DFT results

Calculations on wurtzite GaN with 8.33% Zn and 8.33% Zr on the cation sublattice (film orientation (0001), -2% biaxial strain, Ga₄₀Zn₄Zr₄N₄₈ simulation cell, one quasi-random structure) with DFT-PBEsol (remark: not checked against measurements) yield an open-circuit longitudinal sound velocity along the c axis of 7.64 km/s.

Calculations on wurtzite AlN with silicon substituted on 6.25% of cation sites and a compensating cation-vacancy concentration of 2.08% of cation sites (fully relaxed Al₄₄Si₃N₄₈ supercell, one special quasi-random structure) with DFT-PBEsol yield an open-circuit longitudinal sound velocity along the c axis of 10.71 km/s.

Calculations on wurtzite AlN with Zn on 8.33% of the cation sites and O on 8.33% of the anion sites (fully relaxed Al₄₄Zn₄N₄₄O₄ supercell, one special quasi-random structure) with DFT (LDA) yield an open-circuit longitudinal sound velocity along the c axis of 10.43 km/s.

With DFT (r2SCAN), we obtain for wurtzite GaN with 4.17% Mg and 4.17% Zr on the cation sublattice (fully relaxed Ga₄₄Mg₂Zr₂N₄₈ supercell, one special quasi-random structure) (remark: not checked against measurements) an open-circuit longitudinal sound velocity along the c axis of 7.87 km/s.

Calculations on AlN (wurtzite), B content 4.17% of cation sites (film orientation (0001), 0% biaxial strain, Al₄₆B₂N₄₈ simulation cell, one quasi-random structure) with r2SCAN+rVV10 (remark: not checked against measurements) yield an open-circuit longitudinal sound velocity along the c axis of 11.27 km/s.

Calculations on wurtzite AlN with Lu on 33.3% of the cation sites ((0001) film at -2% biaxial strain, one quasi-random Al32Lu16N48 cell) with DFT (r2SCAN) (remark: not checked against measurements) yield an open-circuit longitudinal sound velocity along the c axis of 6.84 km/s.

Calculations on B4-type AlN with 25% of its cation sites occupied by B, columnar dopant ordering along the c axis (unstrained Al₃₆B₁₂N₄₈ supercell) with DFT (LDA) yield an open-circuit longitudinal sound velocity along the c axis of 10.99 km/s.

Calculations on AlN (wurtzite), Sc content 8.33% of cation sites (fully relaxed Al₄₄Sc₄N₄₈ supercell, one special quasi-random structure) with hybrid DFT (HSE06) yield an open-circuit longitudinal sound velocity along the c axis of 10.47 km/s.

Calculations on wurtzite AlN with 4.17% Zn and 4.17% Sn on the cation sublattice (fully relaxed Al₄₄Zn₂Sn₂N₄₈ supercell, one special quasi-random structure) with DFT (r2SCAN) yield an open-circuit longitudinal sound velocity along the c axis of 10.48 km/s.

With DFT (r2SCAN), we obtain for wurtzite GaN with 8.33% Be and 8.33% Sn on the cation sublattice (fully relaxed Ga₄₀Be₄Sn₄N₄₈ supercell, one special quasi-random structure) (remark: not checked against measurements) an open-circuit longitudinal sound velocity along the c axis of 7.93 km/s.

Calculations on wurtzite AlN with 8.33% Sr and 8.33% Ge on the cation sublattice (fully relaxed Al₄₀Sr₄Ge₄N₄₈ supercell, one special quasi-random structure) with DFT (LDA) yield an open-circuit longitudinal sound velocity along the c axis of 9.52 km/s.

With DFT (r2SCAN), we obtain for wurtzite AlN with 8.33% Zn and 8.33% Zr on the cation sublattice (fully relaxed Al₄₀Zn₄Zr₄N₄₈ supercell, one special quasi-random structure) an open-circuit longitudinal sound velocity along the c axis of 9.63 km/s.